Within transition-state theory on rev-vdW-DF2//r2SCAN+rVV10, the reaction O-H* + HfCl4 → O-HfCl3* + HCl at a full inhibitor layer of butanethiol (bound by BuSH + OH* → C4H9S* + H2O; 2.7 per nm²) on amorphous TiO2 with 4.1 OH/nm² (1.46 nm² cell, gas at 10 Pa) (remark: not checked against measurements; an unconfirmed saddle; one patch of a glass that a learned potential made; with estimated vibrations) is found to have a lg(r_net / s⁻¹) per site, competing pathways excluded, T = 150 °C of 1.2, a lg(r_net / s⁻¹) per site, competing pathways excluded, T = 250 °C of 3.7 and a lg(r_net / s⁻¹) per site, competing pathways excluded, T = 350 °C of 4.0.